MnAuNi intermetallic [I4mm, No. 107]; DFT-r2SCAN (remark: not the ground state); net magnetic moment 1.51 μB/atom
ZrNb3C4 [Pm-3m]; DFT-HSE06 (remark: without LO-TO splitting); highest zone-center phonon frequency 664 cm-1
Cu2SiS3 [Cmc21], -1% biaxial strain in the (001) plane; DFT-PBEsol; lowest optical phonon at the zone centre (negative if imaginary) 68.96 cm⁻¹
Hf8Co2MgAg intermetallic [I4/mmm, No. 139]; DFT-r2SCAN; volume 19.5 Å³/atom
CdZn2SeTeS [Cm]; DFT-HSE06; formation energy -0.73 eV/atom
Ir4SbAs3Se4 [R3, No. 146]; DFT-PBEsol; bulk modulus 166 GPa
VCrPt4 [Pmmm]; DFT-r2SCAN (remark: doubtful); formation energy -0.44 eV/atom
Sn2GePb5 [Cmm2, No. 35], under biaxial strain of +1% in the (001) plane; DFT-PBEsol (remark: without LO-TO splitting); highest zone-center phonon frequency 183 cm-1
zinc blende MgTe, applied [001]–[110] shear of +4.5%; PET-OMat-S (machine-learned potential); energy relative to the unstrained cell 3.199 meV/atom; shear stress 0.716 GPa
Cs2V2TeSSe4 [P1, No. 1]; PET-MAD-S 1.6 (machine-learned potential); lowest optical phonon at the zone centre (negative if imaginary) 36.23 cm⁻¹
RuGa2 intermetallic [Fddd, No. 70], constrained to the RuAl2 lattice; DFT-r2SCAN; mean distance to the nearest neighbour 2.573 Å; mean distance from the Ga site to its 10 nearest neighbours 2.645 Å
SnPb4SeTe4 [C2/m]; PET-OMat-S (machine-learned potential); shear modulus (Hill average) 18.93 GPa; Young's modulus (Hill average) 48.87 GPa; highest zone-centre vibration of the computed cell 109.9 cm⁻¹; energy of mixing from Pb5SeTe4 and Sn5SeTe4 in the C2/m structure -1.672 meV/atom; Poisson's ratio (Hill average) 0.291; longitudinal speed of sound in a polycrystal 2.914 km/s